{"formula": "a-InGaZnO (In:Ga:Zn = 1:2:1) with one O atom replaced by F", "case": "O site originally coordinated by two Ga (1.95, 1.98 Å), one Zn (2.03 Å) and one In (2.16 Å)", "xc": "DD-PBE0", "remark": "a learned potential made the glass; not checked against measurements; one site in one model", "Fermi level, counted upwards from the conduction band minimum, at which the ion takes two electrons and parts into a neutral O vacancy and a distant ion (charge +1) [eV]": 0.23}